Calculated properties

We ran GGA-PBEsol on Au substituting for Ir in Mg2IrAl3 (R-3m) (1 in 8) and found that its DOS within ~0.4 eV of EF is 0.374 states/eV per atom.

When a neutral scandium antisite on the gallium site (Sc_Ga) (site 2 of 2) in Sc4PdGa3 (#123) (32-atom cell) is calculated with HSE, the DOS within ~0.4 eV of EF is 0.510 states/eV per atom.

We ran r2SCAN+D3(BJ) on TiPtS3Te (P3m1) and found that its DOS within ~0.4 eV of EF is 0.438 states/eV per atom.

When Cu17In2 (#166) is calculated with r2SCAN+rVV10, the DOS within ~0.4 eV of EF is 0.333 states/eV per atom.

When K3Pt2O4 (#63) is calculated with HISS, the DOS within ~0.4 eV of EF is 0.231 states/eV per atom.

We ran DFT-LDA on TaSn3TeS5Se2 (#6) and found that its DOS within ~0.4 eV of EF is 0.229 states/eV per atom.

When LaAgZn2 (#62) is calculated with r2SCAN+SOC, the DOS within ~0.4 eV of EF is 0.666 states/eV per atom.

When ZrHf2Se (#63) is calculated with HSE12, the DOS within ~0.4 eV of EF is 0.385 states/eV per atom.

We ran DFT-LDA on ScHf2TaC4 (P2/m) and found that its DOS within ~0.4 eV of EF is 0.162 states/eV per atom.

When a neutral cobalt antisite on the niobium site (Co_Nb) in NbCo4Cu (#216) (24-atom cell) is calculated with HSE, the DOS within ~0.4 eV of EF is 0.446 states/eV per atom, the near-EF spin polarization is -24.51 %, the M_tot per cell is 29.8 Bohr magnetons and the largest single-site spin moment (m_max) is 2.307 Bohr magnetons.

We ran r2SCAN+SOC on a titanium dopant on a tantalum site (Ti_Ta) (site 3 of 3) in Ta3NbMo4 (#123) (1 in 12) and found that its DOS within ~0.4 eV of EF is 0.777 states/eV per atom.

When La3Zn2Ga (#123) is calculated with GGA-PBEsol, the DOS within ~0.4 eV of EF is 0.894 states/eV per atom.

We ran r2SCAN+SOC on a cadmium dopant on a gallium site (Cd_Ga) in Mg2Zn3Ga4 (#69) (1 in 16) and found that its DOS within ~0.4 eV of EF is 0.307 states/eV per atom.

We ran OFR2 on an arsenic dopant on an aluminum site (As_Al) in gamma-titanium aluminide (6.25% As) and found that its DOS within ~0.4 eV of EF is 0.802 states/eV per atom.

We ran GGA-PBEsol on a copper dopant on a gold site (Cu_Au) in Pd3AuZn4 (#123) (1 in 4) and found that its DOS within ~0.4 eV of EF is 0.267 states/eV per atom.

We ran HSE on a neutral tin vacancy defect (Vac_Sn) (next to 3 Au and 3 Cu) in AuCuIn2Sn4 (#156) (32-atom cell) and found that its DOS within ~0.4 eV of EF is 0.425 states/eV per atom.

We ran HSE on a neutral scandium vacancy defect (Vac_Sc) (site 1 of 2) in Sc4InBiN2 (#187) (32-atom cell) and found that its DOS within ~0.4 eV of EF is 0.383 states/eV per atom.

We ran MS-PBEl on TaIrCu2Ni2 (#44) and found that its DOS within ~0.4 eV of EF is 0.725 states/eV per atom and its ΔH_mix relative to TaIrCu4 (F-43m) and TaIrNi4 (F-43m) is 23.17 meV atom⁻¹.

When a palladium dopant on a copper site (Pd_Cu) in Heusler TiCu2Al (1 in 16) is calculated with GGA-PBEsol, the DOS within ~0.4 eV of EF is 0.444 states/eV per atom.

We ran HISS on ScHf2Pt2 (#127) and found that its DOS within ~0.4 eV of EF is 0.659 states/eV per atom.

We ran r2SCAN+rVV10 on a selenium dopant on a phosphorus site (Se_P) (9-fold site) in Mn3Ru3ZnP4 (#187) (1 in 12) and found that its DOS within ~0.4 eV of EF is 0.454 states/eV per atom, its near-EF spin polarization is -14.21 %, its M_tot per cell is 26.57 Bohr magnetons and its largest single-site spin moment (m_max) is 3.151 Bohr magnetons.

When a mercury dopant on an indium site (Hg_In) in MgPt2In (#123) (1 in 8) is calculated with r²SCAN, the DOS within ~0.4 eV of EF is 0.254 states/eV per atom.

When a substitutional vanadium impurity in copper (12.5% V) is calculated with HSE12s, the DOS within ~0.4 eV of EF is 0.275 states/eV per atom, the near-EF spin polarization is -10.28 %, the M_tot per cell is 2.898 Bohr magnetons and the largest single-site spin moment (m_max) is 2.529 Bohr magnetons.

We ran WC on Au2GaTe3 (#9) and found that its DOS within ~0.4 eV of EF is 0.394 states/eV per atom.

When a neutral copper antisite on the iron site (Cu_Fe) in FePtPdCu (#119) (32-atom cell) is calculated with GGA-PBEsol, the DOS within ~0.4 eV of EF is 0.579 states/eV per atom, the near-EF spin polarization is -38.57 %, the M_tot per cell is 27.46 Bohr magnetons and the largest single-site spin moment (m_max) is 3.210 Bohr magnetons.

We ran HSE12 on a neutral barium antisite on the strontium site (Ba_Sr) in BaSr2Ag6 (#191) (27-atom cell) and found that its DOS within ~0.4 eV of EF is 0.327 states/eV per atom.

We ran r²SCAN on an aluminum dopant on a germanium site (Al_Ge) (next to 2 Ge and 2 Sn) in Sn3Ge5 (#115) (1 in 20) and found that its DOS within ~0.4 eV of EF is 0.124 states/eV per atom.

When Sn substituting for Ga in Zr5Co2Ga (I4/mcm) (1 in 4) is calculated with HSE, the DOS within ~0.4 eV of EF is 0.650 states/eV per atom.

When Zr2Rh25 (#166) (far pair) is calculated with HISS, the DOS within ~0.4 eV of EF is 0.817 states/eV per atom.

When TaNb2Mo8 (#12) is calculated with r2SCAN+rVV10, the DOS within ~0.4 eV of EF is 0.502 states/eV per atom.

When a neutral gallium vacancy defect (Vac_Ga) in YRuGa (#187) (36-atom cell) is calculated with HSE, the DOS within ~0.4 eV of EF is 0.471 states/eV per atom.

We ran HSE on a neutral Ni-on-Al antisite (next to 2 Al, 8 Cu and 2 Ti) in TiNiCu4Al2 (Pmmm) (32-atom cell) and found that its DOS within ~0.4 eV of EF is 0.405 states/eV per atom.